First-principles data

crystal  space group  theory  remark  B<sub>0</sub> [GPa]
CdZnGa<sub>6</sub>  P4/mmm  DFT-PBEsol  -  62
ZrTiAgIn  P4mm  DFT-PBEsol  -  114
RhNiCu  P4mm  DFT-PBEsol  -  219
tetragonal MgSm3Y2 intermetallic  P4/mmm  SevenNet-l3i5 (machine-learned potential)  -  41
MoPdNi<sub>4</sub>  F-43m  EAM (force field)  -  161
V<sub>4</sub>GaGe  P4/mmm  DFT-HSE06  -  190
CaPd<sub>2</sub>Zn<sub>2</sub>  I4/mmm  DFT-PBEsol  -  86
SrHg3F8  Pm-3m  DFT-PBEsol  -  94
Ga<sub>5</sub>AlN<sub>2</sub>As<sub>4</sub>  P3m1  PET-OMat-S (machine-learned potential)  -  73
Ga<sub>2</sub>AlPAs<sub>2</sub>  P3m1  GFN1-xTB (tight binding)  -  59
MgCd<sub>2</sub>Zn<sub>2</sub>Te<sub>5</sub>  I-4m2  DFT-PBEsol  -  43
Al<sub>7</sub>N<sub>2</sub>P<sub>4</sub>As  R3m  MACE-MPA-0 (machine-learned potential)  -  98
WCu<sub>4</sub>  I4/mmm  DFT-PBEsol  -  195
LaMo2Ge2C  P4/mmm  HSE12s  -  176
SrRhZn  P4/nmm  PET-MAD-S 1.6 (machine-learned potential)  -  45
Na<sub>5</sub>PS  P4/mmm  DFT-PBEsol  -  29
LaMn<sub>2</sub>Sb<sub>2</sub>  P-3m1  DFT-r2SCAN  -  59
Sc<sub>3</sub>In<sub>2</sub>AgSe<sub>8</sub>  R3m  DFT-PBEsol  -  61
MgZnSi<sub>2</sub>Sb<sub>3</sub>P  P1  DFT-PBEsol  -  57
Y<sub>2</sub>IrSi  Amm2  DFT-PBEsol  -  102
WMoTeS2Se  Pm  rVV10  doubtful: it relaxed to a cell whose proportions differ from the given one's by over 8%  48
LaMnGa  P4/nmm  DFT-r2SCAN  not the ground state; doubtful  53
MgCdZn<sub>3</sub>O<sub>5</sub>  Imm2  DFT-PBEsol  -  131
BaCdPt<sub>2</sub>In  F222  DFT-HSE06  -  77